Simulation summary

## GaAl2As3 in Cmc21
GGA-PBEsol results
formation enthalpy: -0.39 eV per atom

## YZnPO in No. 129
HSE06 hybrid DFT results
remark: doubtful: it includes the strain energy of another functional's geometry
formation enthalpy: -2.00 eV per atom

## NaBe4As3 in No. 166
PET-MAD-S 1.6 (machine-learned potential) results
formation enthalpy: -0.30 eV per atom

## ordered AuGa0.25Al0.75 in No. 123
GGA-PBEsol results
formation enthalpy: -0.23 eV per atom

## Hg3SbI3 in No. 6
DFT-LDA results
remark: doubtful: it includes the strain energy of another functional's geometry
formation enthalpy: -0.37 eV per atom

## BaMg4Ge3 in P4/mmm
HSE06 hybrid DFT results
remark: doubtful: it includes the strain energy of another functional's geometry
formation enthalpy: -0.46 eV per atom

## NbCo2Cu in No. 123
SevenNet-0 (machine-learned potential) results
remark: doubtful: it relaxed to a cell whose proportions differ from the given one's by over 8%
formation enthalpy: 0.03 eV per atom

## MnCu2Al3 in Cmmm
MS1 results
remark: doubtful: it includes the strain energy of another functional's geometry
formation enthalpy: -0.28 eV per atom